nitrogen-containing SiO2 on the ±(0001) surfaces of 4H-SiC, O vacancy (charge 0; 1.5 Å into the amorphous SiO2 from the interface at the C face (000-1) of 4H-SiC; nearest its centre are Si at 1.4 Å, Si at 1.5 Å and O at 2.4 Å) in a stack; PBEsol on HSE06 geometries (remark: atoms' shifts narrowly missed their lab check; one small model of the interface); initial-state Si 2p binding-energy shift caused by the defect (one atom 1.4 Å from the defect's centre): -0.13 eV; initial-state Si 2p binding-energy shift caused by the defect (one atom 1.5 Å from the defect's centre): -0.17 eV; initial-state O 1s binding-energy shift caused by the defect (mean over 2 atoms 2.4 Å from the defect's centre): 0.04 eV; initial-state O 1s binding-energy shift caused by the defect (one atom 2.5 Å from the defect's centre): -0.02 eV; initial-state C 1s binding-energy shift caused by the defect (one atom 2.7 Å from the defect's centre): -0.06 eV; initial-state O 1s binding-energy shift caused by the defect (one atom 2.7 Å from the defect's centre): -0.08 eV
reaction NiCp2* → Ni(Cp)* + (Cp)* on Al-terminated Ni2Al3(10-11); r²SCAN+rVV10//rev-vdW-DF2 (remark: this method puts whole depositions too far uphill); reaction energy (each species adsorbed separately): -3.32 eV
hydroxylated MgO(111), with 13.1 bridging OH per nm², after replacing 3.3 OH per nm² by Br, 0.92 nm² cell; HSE06//r²SCAN+rVV10; highest occupied level of the slab's upper half (relative to vacuum): -6.96 eV
interstitial H near the interface of pseudomorphic In0.5Ga0.5As on InP(001), 8.9 Å into the In0.5Ga0.5As from interface 1, bonded to 1 As at charge +1, bonded to 1 Ga at charge -1; HSE06 (remark: one site in one model; a metastable level; this method missed its lab check); transition level above valence band of In0.5Ga0.5As (0/-1): 0.42 eV; transition level below conduction band of In0.5Ga0.5As (0/-1): 0.09 eV; transition level above valence band of InP (0/-1): 0.88 eV; transition level below conduction band of InP (0/-1): 0.44 eV
In0.5Ga0.5As(110) surface without adsorbates, recoil ejection of In from the surface, 50° off-normal (outward) kick at a random open azimuth to the In with 3 In-As bonds to the surface, height 0.71 Å below the highest atom, 9.646 eV, one trajectory, 1.46 nm² cell, 0 K; r²SCAN molecular dynamics (remark: may be off, as the trajectory didn't conserve energy well); kinetic energy of the In along the normal (at 21.21 fs): 3.62 eV; kinetic energy of the In along the normal (at 40.77 fs): 3.13 eV; kinetic energy of the In along the normal (at 63.86 fs): 2.71 eV; kinetic energy of the In along the normal (at 87.7 fs): 2.44 eV; kinetic energy of the In along the normal (at 114.83 fs): 2.28 eV; kinetic energy of the In along the normal (at 139.7 fs): 2.27 eV
clean (001) face of HfO2 in the monoclinic phase, F atom (in F3Si; bonded to Si, and to Hf of the surface) of reacted SiF4 (split into F3Si (on Hf and O) and F (on Hf)), 0.95 nm⁻² coverage; HSE06 ΔSCF on r²SCAN+rVV10 geometries (remark: not checked against measurements; the surface is metastable, as it has a lower form; other products may be lower); core-level F 1s binding-energy shift (relative to F bonded to Si in gaseous SiF4): -0.56 eV
gas-phase dissociation MnCp(CO)2(NH3) → Mn(CO)2(NH3) + Cp; PBE0-D3(BJ)//ωB97X-D3(BJ) (remark: not checked against measurements; the double hybrid and the other functionals disagree); bond dissociation energy at 0 K: 3.63 eV
short-circuited Mo(110)/Pca2_1-ZrO2(001)/Mo(110) heterostructure, 8 cation planes thick, bcc Mo strained to fit the film, abrupt single-domain model, polarization counted from cubic fluorite, with 1 O added for each outermost cation at its top interface, polarized away from the top interface; RPBE on r²SCAN+rVV10 geometries (remark: the same calculation in HSE06 missed its lab check); electron barrier (interface that the polarization points away from): 1.45 eV; electron barrier (interface that the polarization points toward): 1.21 eV; hole barrier (interface that the polarization points away from): 2.49 eV; hole barrier (interface that the polarization points toward): 2.73 eV
scission of surface-bound CH3N(C)CHCNC into surface-bound CH3N(C)CHC and CN on Co(0001); harmonic transition-state theory on rev-vdW-DF2 (remark: this method missed its lab check on barriers); log10 of the forward rate constant in s⁻¹ (200 °C): 8.5; log10 of the forward rate constant in s⁻¹ (300 °C): 9.3; log10 of the forward rate constant in s⁻¹ (400 °C): 9.9; log10 of the backward rate constant in s⁻¹ (300 °C, per site at unit coverages): 4.8
amorphous In-Ga-Zn-O (In:Ga:Zn = 2:3:1), Zn atom (bonded to 4 O; 3.82 Å from the defect) at an O vacancy (charge 0; the missing O was bonded to 2 Ga and 1 Zn; nearest metals Ga at 1.6 Å, Ga at 1.7 Å, Zn at 2.7 Å, Ga at 3.4 Å and Zn at 3.5 Å); r2SCAN (remark: such values missed their lab check; a learned potential made the glass); quadrupole coupling C_Q of ⁶⁷Zn: 34.2 MHz; field-gradient asymmetry η: 0.57
monoclinic zirconium oxide (P2_1/c, no. 14), lanthanum–carbon complex (LaZr–CO), net charge -1, oxygen site of coordination number 4, defect symmetry C1; PBEsol at r²SCAN's lattice; bond length C-O (at the defect): 1.515 Å
ordered Hf0.5Zr0.5O2 (Pc, no. 7), carbon incorporated on the oxygen sublattice (CO), O site, 2 Hf + 2 Zr neighbours at a mean 2.19 Å, net moment 1 μB at charge -1 and 0 μB at charge -2; DD-r²SCAN (remark: one charge is never the lowest (negative U); such values missed their lab check); vertical emission energy if radiative (electron capture at charge -1): 1.89 eV; vertical photoionization energy (electron release from charge -2): 3.99 eV
bulk GaSb (F-43m) in which C substitutes for 6.25% of the Ga (N_C = 1.1×10²¹ cm⁻³), periodic doping, neutral charge state, lattice vectors held at pristine r2SCAN+rVV10 values, SOC off; r2SCAN (remark: not checked against measurements; its carriers are neither clearly free nor bound; the conduction band edge is ill-defined); shift on doping of the lowest level into which the conduction band edge splits: -0.875 eV; spectral weight of the lowest level into which the conduction band edge splits: 56 %; shift on doping of the second-lowest level into which the conduction band edge splits: 0.582 eV; spectral weight of the second-lowest level into which the conduction band edge splits: 27 %; shift on doping of the third-lowest level into which the conduction band edge splits: 1.003 eV; spectral weight of the third-lowest level into which the conduction band edge splits: 13 %
amorphous In-Ga-Zn-O (In:Ga:Zn = 2:2:1), O atom (neighbours Ga at 1.81 Å (which has 4 O), Ga at 1.95 Å (5 O), Zn at 2.08 Å (5 O)), quenched structure 6, no defects, broadening of 1 eV, energy axis shifted so the ZnO peak matches experiment; r²SCAN with a full core hole (remark: such values missed their lab check; a learned potential made the glass); onset of the O K-edge absorption (where the cross-section reaches 0.25 Mb): 532.26 eV; centroid of the O K-edge absorption (over 528 to 548 eV): 538.58 eV; peak energy of the O K-edge absorption (1st of 2 peaks): 534.5 eV; peak energy of the O K-edge absorption (2nd of 2 peaks): 542.4 eV
HCOOH* → COOH* + H* on Ru(0001) precovered with 0.6 cymene nm⁻², 1.59 nm² cell, cymene: p-cymene; optB88-vdW//rev-vdW-DF2 (remark: the same calculation in rev-vdW-DF2 missed its lab check on clean surfaces' barriers); activation barrier from the adsorbed reactant: 0.34 eV; reverse activation barrier from the separately adsorbed products: 1.11 eV
zincblende gallium(III) arsenide, vacancy–boron complex (VGa–BGa), charge 0, spin 3/2, about Cs symmetry, nucleus: Ga with 4 As at 2.44 to 2.49 Å, 2.49 Å from the atom with the most spin, mean of 2 alike; HSE06 (remark: the ground state is unsure); net spin on the atom (in its Voronoi cell): 0.015 electrons; net s spin on the atom (in its PAW sphere): -0.003 electrons; net p spin on the atom (in its PAW sphere): 0.004 electrons; net d spin on the atom (in its PAW sphere): 0.009 electrons
In2O3 (space group Ia-3) with 6.25% of the In atoms replaced by Se (1.9×10²¹ cm⁻³), periodic array of neutral dopants, site beside 6 O, at the undoped r2SCAN lattice, second-lowest competing form, moved to the site beside 6 O, site symmetry -3; r2SCAN (remark: not checked against measurements); energy relative to the preferred form with site symmetry 1: 0.39 eV; mean nearest-neighbor distance of Se: 2.084 Å; displacement of Se from the lattice site: 0.00 Å
bixbyite yttrium(III) oxide, hydrogen–aluminum complex (H(i)–Al(Y)), charge 0, spin 1/2, on the Y site with 6 O at a mean 2.28 Å, about C1 symmetry, nucleus: O with 4 Y at 2.24 to 2.30 Å and 1 H at 2.45 Å, 2.45 Å from the atom with the most spin; r²SCAN on HSE06 geometries (remark: this charge is never the stable one; in a test radical the isotropic part was over 25% off the all-electron value); isotropic ¹⁷O hyperfine coupling a: -10.2 MHz; axial ¹⁷O hyperfine coupling b (A∥ = a + 2b): -5.64 MHz
elemental silicon (Fd-3m, no. 227), substitutional Rh on the Si site at the 90° Shockley partial dislocation, Burgers vector 1/6⟨112⟩, line along ⟨110⟩, glide plane (111), core structure: glide set, with the single-period reconstruction, one defect per 15.4 Å of line; r2SCAN (remark: this method missed its lab check); binding energy to the dislocation (positive if they attract, Fermi level 0.08 eV above the valence band): 0.78 eV; binding energy to the dislocation (positive if they attract, Fermi level 0.59 eV above the valence band): 1.53 eV
reaction of HF with AlCl2(PH2)(H2O) in water to give PH3 and AlFCl2(H2O), 1 mol dm⁻³ in pure water, undissociated forms, no explicit solvent; LC-ωPBE-D3(BJ)/SMD//B3LYP-D4 (remark: checked against only a few measurements; the continuum hydrates HF too weakly); Gibbs energy of reaction at 25 °C: -132.8 kJ/mol
bare tetragonal SrTiO3(001), TiO2-ended, ordered monolayer of the sulfonic acid C8H18O3S (R-SO3H → RSO3* + H*, R = octyl, H* on a surface anion), coverage 4.95 molecules nm⁻², 3 per surface cell; rev-vdW-DF2; number of gauche bonds in the tails: 0 per cell; mean number of bonds to the surface: 1.33 per molecule; mean bond length from the molecule's O to the surface's Ti: 2.00 Å
AlH2(iPr-amd) adsorbed on Al/Cu-terminated η2-CuAl(001) (axes b < c < a), iPr-amd: N,N'-diisopropylacetamidinate; detailed balance with unit sticking on r²SCAN+rVV10//rev-vdW-DF2 (remark: the same calculation in rev-vdW-DF2 missed its lab check on binding energies); log10 of the desorption rate constant in s⁻¹ (200 °C): -6.2; log10 of the desorption rate constant in s⁻¹ (300 °C): -1.7; log10 of the desorption rate constant in s⁻¹ (400 °C): 1.5
Ti3SiC2 (P63/mmc), Y on Ti's site, the lowest of the inequivalent sites; PBEsol on r²SCAN geometries (remark: not checked against measurements); solution energy (against bulk Y and bulk Ti): 1.83 eV
reaction Sc(MeCp)3* + H* → Sc(MeCp)2* + MeCpH* on Sc/Si-terminated ScSi(010) (axes c < a < b), MeCpH: 1-methylcyclopentadiene; RPBE//rev-vdW-DF2 (remark: this method puts whole depositions too far uphill; an adsorbed state has a lower form, perhaps behind a barrier); reaction energy (each species adsorbed separately): -0.03 eV
Rh (Fm-3m), Al-N pair (Al on Rh's site and interstitial N), 108-site supercell, 3.38 Å apart, sharing 3 host neighbours, N beside 6 Rh; r2SCAN; shortest N-Rh distance: 1.99 Å
amorphous In-Zn-O with In:Zn = 1:2, O atom (neighbours Zn at 1.94 Å (which has 4 O), Zn at 1.98 Å (4 O), Zn at 2.00 Å (4 O), In at 2.16 Å (6 O)), no defects, quench #3; r2SCAN (remark: not checked against measurements; a learned potential made the glass); initial-state O 1s binding-energy shift (relative to its element's mean in the defect-free film): 0.40 eV
sublimation 1/2 Dy2(C7H11O4)6(s) → DyC21H33O12(g) (C7H11O4 has SMILES CCOC(=O)C=C([O-])OCC), molecular solid crystallizing in P-1, primitive cell containing 2 formula units; rev-vdW-DF2 (remark: this method missed its lab check on differences between like compounds; a free molecule wasn't fully relaxed; this functional's sublimation energies depend on the pseudopotentials); static sublimation energy (no vibrations): 207.9 kJ/mol; sublimation enthalpy at 298 K (estimated as the static energy minus 2RT): 202.9 kJ/mol
amorphous In-Ga-Zn-O (In:Ga:Zn = 2:1:3), Zn atom (bonded to 4 O at 1.90 to 1.99 Å), no defects, quench #7; r²SCAN with semicore states (remark: such values missed their lab check; a learned potential made the glass); quadrupole coupling C_Q of ⁶⁷Zn: 19.8 MHz
amorphous Ga-Zn-O with Ga:Zn = 5:1, O atom (bonded to 3 Ga; 2.81 Å from the defect) at an O vacancy (charge 0; the missing O was bonded to 3 Ga; nearest metals Ga at 1.4 Å, Ga at 1.6 Å, Ga at 2.6 Å, Ga at 3.3 Å and Ga at 3.3 Å); HSE06 on r²SCAN geometries (remark: such values missed their lab check; a learned potential made the glass; includes a lasting rearrangement of the glass); quadrupole coupling C_Q of ¹⁷O: 6.20 MHz
MoC (P-6m2), interstitial F, under 1 bar each of HF and H2, if no compound forms; r2SCAN (remark: not checked against measurements); log10 of the solubility in F atoms per host atom (100 °C): -70.1; log10 of the solubility in F atoms per host atom (400 °C): -40.9; log10 of the solubility in F atoms per host atom (800 °C): -27.3
polar orthorhombic (Pca21) Hf0.5Zr0.5O2 with Y on 9.38% of the cation sites and V on 9.38% of the cation sites, 0 GPa, Hf13Zr13Y3V3O64 quasirandom supercell, single configuration; r²SCAN+rVV10 (remark: not checked against measurements; the polar phase is strongly distorted; uncertain, as one strain is very soft); Hill bulk modulus: 147 GPa; Hill shear modulus: 48 GPa
initially clean asymmetric-dimer Ge(100)-p(2×2) with F added to a coverage of 4.7 × 10¹⁴ atoms/cm², recoil ejection of F from the surface, outermost F atom with 1 F-Ge bond to the surface, recoil along the outward surface normal, 1.28 nm² cell, 0 K; r2SCAN; length of its F-Ge bond to the surface (before the kick): 1.76 Å; Bader charge of the kicked F (before the kick): -0.66 e